W2MoO9 in P-3m1, #164 / HSE06@PBE / calculated smallest direct gap 2.154 eV
ScBi2FeO6 in R3, #146, biaxially strained by +2% in the (0001) plane / PBEsol+U / volume 13.2 Å³/atom